Computed values

Measurements on In4Se3 (Pnnm) find a band gap of 0.65 eV. According to HSE06 hybrid DFT, In4Se3 [No. 58] has a calculated band gap of 0.69 eV.

According to QSGW, ZrSnO4 [No. 13] has a calculated band gap of 6.97 eV.

At the r2SCAN with independent particles and HSE06's gap, at long wavelengths level, Ba2GeTe2Se2 [P21/m] shows a static birefringence Δn (IPA) of 0.182 and a static refractive index in the independent-particle approximation of 2.55.

At the r2SCAN meta-GGA level, Pt5Au4 [No. 139] shows a formation energy per atom of 0.05 eV/atom.

At the r2SCAN meta-GGA level, the (010) surface of SrTeO4 [Pbcn] shows a surface energy of 0.68 J/m^2.

According to HSE06 hybrid DFT, Ni2SiO4 spinel has a Λ at κ_cum/κ_L = 0.5 (HSE06 phonon BTE, 300 K) of 115.9 nm, a relative contribution of four-phonon processes to the scattering of heat-carrying modes at 300 K, from the Boltzmann transport equation with HSE06 of 3.5 % and a κ_L enhancement of the isotopically pure crystal over natural abundance at 300 K in HSE06 of 2.5 %.

At the r2SCAN+rVV10 level, the Tb3Sb2Te (10-1) surface [No. 15] shows a surface energy of 0.71 J/m^2.

At the r2SCAN meta-GGA level, the Ho2Ni2Al (013) surface [No. 71] (ISPIN = 1) shows an E_vac − E_F of 3.45 eV.

According to r2SCAN meta-GGA, the Ta3Te2 (10-10) surface [No. 155] has a surface energy of 0.11 J/m^2.

According to Boltzmann equation in r2SCAN+rVV10, TlScS2 [No. 194] has a coherence fraction κ_C/(κ_P + κ_C) at 300 K from r2SCAN BTE calculations of 4.17 %, an average frequency-normalised phonon linewidth at 300 K (Boltzmann transport, r2SCAN) of 2.64 % and a mean phonon thermal conductivity κ_ph at 300 K calculated using r2SCAN with van der Waals corrections of 3.02 W m-1 K-1.

According to an optimally tuned hybrid (PBE-based, with a spin-orbit correction), BaMgF4 [No. 36] has a calculated direct–fundamental bandgap difference (optimally tuned hybrid functional) of 0.00 eV.

At the r2SCAN, with independent particles level, Pd3InSn [No. 63] shows an extinction coefficient k of the film at 365 nm of 1.84 and a real part of the film's complex refractive index at 365 nm of 1.97.